First-principles data

r²SCAN-D4 run on pyrazine-bridged coordination polymer [Zn(SiF6)(C4H4N2)2] strained by −0.25% finished: binding of CO2 = 51.7 kJ/mol, binding of C2H2 = 53.6 kJ/mol, binding of Xe = 31.1 kJ/mol